{"formula": "LiCaUF8", "sg": "I-4", "case": "neutral F vacancy (3-fold site), 33-atom cell, from the pure elements", "xc": "GGA-PBEsol", "ΔEf [eV]": 3.27}
{"formula": "NiTaO4", "sg": "I41md", "case": "(110) surface, 9.3 Å film", "xc": "N12-SX", "theoretical bandgap energy [eV]": 2.38}
{"formula": "ordered W0.5Mo0.5", "sg": "Amm2, #38", "xc": "r²SCAN", "theoretical bandgap energy [eV]": 0.00}
{"formula": "VMo3 (010) surface", "sg": "Immm, #71", "case": "6.5 Å thick film", "xc": "N12", "work function φ [eV]": 4.45}
{"formula": "HfZrV2C3N", "sg": "P2/m, #10", "xc": "PET-OMAD-S (machine-learned potential)", "mean atomic volume [Å³ per atom]": 10.3}
{"formula": "GdCd2", "sg": "P6/mmm", "xc": "r²SCAN", "D(E) averaged from about 0.2 eV below to about 0.2 eV above EF [states/eV per atom]": 0.593, "average Fermi velocity [10⁵ m/s]": 4.869, "spin polarisation near the Fermi level [%]": 23.87, "largest local magnetic moment (spin contribution) [μB]": 7.477}
{"formula": "ordered In0.5Ga0.5Sb (010) surface", "sg": "Pmn2_1, #31", "case": "18.0 Å thick film", "xc": "r²SCAN", "ionization potential [eV]": 4.59}
{"formula": "Cd3Zn5S2Te6", "sg": "Cm, #8", "case": "neutral O interstitial (O_i), 32-atom simulation cell", "xc": "HSE", "theoretical maximum gap around the Fermi energy [eV]": 1.531, "theoretical energy gap between occupied and unoccupied states [eV]": 1.531}
{"formula": "Ca5SbP2", "sg": "I4/mcm, #140", "case": "neutral Sb-on-Ca antisite (Sb_Ca) (3-fold site), 32-atom simulation cell", "xc": "r²SCAN", "D(E) averaged from about 0.4 eV below to about 0.4 eV above EF [states/eV per atom]": 0.242}
{"formula": "Hf2TiN2O3", "sg": "Amm2, #38", "xc": "vdW-DF", "theoretical maximum gap around the Fermi energy [eV]": 2.054, "theoretical energy gap between occupied and unoccupied states [eV]": 2.054}
{"formula": "Y3BiO4Se2", "sg": "Amm2, #38", "xc": "HSE03+SOC", "theoretical bandgap energy [eV]": 2.23}
{"formula": "Pb3SnO", "sg": "Pm-3m", "xc": "optPBE-vdW", "B0 [GPa]": 52}
{"formula": "Heusler MnFe2Al", "sg": "Fm-3m, #225", "xc": "PBEsol+DMFT", "remark": "not the ground state", "largest paramagnetic-state d-shell local moment at long times [μB]": 2.334, "maximum instantaneous local moment of a d shell [μB]": 2.793}
{"formula": "SnP2", "sg": "Pa-3, #205", "xc": "WC", "remark": "doubtful: it includes the strain energy of another functional's geometry", "formation energy [eV/atom]": -0.03}
{"formula": "La2CoRhO6 (11-20) surface", "sg": "R-3, #148", "case": "5.6 Å thick film", "xc": "HISS", "remark": "doubtful: this k-mesh is coarse for a metal", "ionization potential [eV]": 6.57}
{"formula": "TaSiC2", "sg": "Cm, #8", "case": "Ga atom occupying a Si lattice site (Ga_Si) (site 1 of 2), site fraction 1/12", "xc": "optB88-vdW", "D(E) averaged from about 0.4 eV below to about 0.4 eV above EF [states/eV per atom]": 0.305}